Simulation summary

Q: What does DFT (LDA) give for CoSbO4 in No. 15 (remark: doubtful: it includes the strain energy of another functional's geometry)?
A: The heat of formation is -1.16 eV atom⁻¹.